When 2H-NbS2 (P = 8 GPa) is calculated with PBE+D3(BJ), the density of states within about 0.2 eV of the Fermi level is 0.829 states/eV per atom.
We ran rSCAN on RuCoNi intermetallic (No. 156) and found that its density of states within about 0.2 eV of the Fermi level is 1.124 states/eV per atom, its mean Fermi velocity is 3.369 10⁵ m/s, its spin polarisation near the Fermi level is -17.26 % and its largest spin moment on one atom is 2.016 μB.
When W2GeSi3 (No. 38) (+3% biaxial strain parallel to (100), zero out-of-plane strain) is calculated with PBE+SOC, the density of states within about 0.2 eV of the Fermi level is 0.159 states/eV per atom.
We ran PBEsol on TiMoRh3Co3 (P4mm) (+1.6% biaxial strain in the (001) plane, other dimensions held) and found that its density of states within about 0.2 eV of the Fermi level is 0.861 states/eV per atom, its energy relative to the unstrained cell is 11.87 meV/atom and its mean in-plane stress, positive in tension is 9.057 GPa.
We ran PBE on the barium strontium ruthenium oxide BaSrRu2O6 (No. 38) (+1% [100] uniaxial strain) and found that its density of states within about 0.2 eV of the Fermi level is 0.629 states/eV per atom, its spin polarisation near the Fermi level is -7.41 %, its largest spin moment on one atom is 0.228 μB, its energy relative to the unstrained cell is 1.026 meV/atom and its uniaxial stress, positive in tension is 2.438 GPa.
We ran optB86b-vdW on NiGeSe2 (No. 99) (keeping the PbGeSe2 lattice) and found that its density of states within about 0.2 eV of the Fermi level is 1.018 states/eV per atom, its mean Fermi velocity is 2.670 10⁵ m/s, its spin polarisation near the Fermi level is -48.70 % and its largest spin moment on one atom is 0.753 μB.
We ran LDA+SOC on Nb2V2CN3 (No. 44) (-1.5% [001] uniaxial strain) and found that its density of states within about 0.2 eV of the Fermi level is 0.500 states/eV per atom.
We ran PBEsol on the yttrium gallium nitride YGa3N4 (No. 47) (remark: doubtful) and found that its density of states within about 0.2 eV of the Fermi level is 0.065 states/eV per atom.
When Mo2Ru3Co (Cm) (+2.4% uniaxial strain along [010], other dimensions held) is calculated with PBE, the density of states within about 0.2 eV of the Fermi level is 1.087 states/eV per atom, the energy relative to the unstrained cell is 9.859 meV/atom and the uniaxial stress, positive in tension is 9.382 GPa.
When the cesium rubidium silver fluoride Cs2RbAgF6 (No. 225) is calculated with PBEsol, the density of states within about 0.2 eV of the Fermi level is 0.971 states/eV per atom.
We ran WC on Nb4N2O (No. 187) and found that its density of states within about 0.2 eV of the Fermi level is 0.549 states/eV per atom.
We ran PBE on TiWCu2 (Pmm2) and found that its density of states within about 0.2 eV of the Fermi level is 0.814 states/eV per atom and its mean Fermi velocity is 3.703 10⁵ m/s.